Simulation summary

| Crystal | Space group | Case | Method | Calculated Eg [eV] |
|---|---|---|---|---|
| Fe4Se5V | P2_1/m | - | r²SCAN+rVV10 | 0.1 |
| Cs3Ge4Li | Pnma | start: r²SCAN | GW (G0W0 from r²SCAN) | 2.1 |
| Y2Be2ZrO7 | P-421m | - | HSE06 | 5.7 |
| Li5MgSbTe2 | P3m1 | - | HSE06 | 2.1 |
| AlInS2 | P3m1 | - | HSE06 | 1.5 |
| Fe8MnS16Zn3 | P-42_1c | - | HSE06 | 1.9 |
| AlAsNiSe | Pmmn | - | r²SCAN+rVV10 | 0.0 |
| K5O27Sr4Ta5Tc4 | P4/mmm | - | HSE06 | 1.4 |